Computed values

gas-phase ion-pair formation e⁻ + NEt3 → NEt2⁺ (rearranged) + C2H5⁻ + e⁻, parent molecule: triethylamine by ωB97M-V//ωB97X-D3(BJ) (remark: not checked against measurements) -> thermochemical threshold E_th(0 K) 8.46 eV
the gas-phase dissociative ionization e⁻ + SiCl2(NMe3) → SiCl2 + NMe3⁺ + 2 e⁻ by B2GP-PLYP-D3(BJ)//ωB97X-D3(BJ) (remark: not checked against measurements) -> thermochemical threshold E_th(0 K) 8.92 eV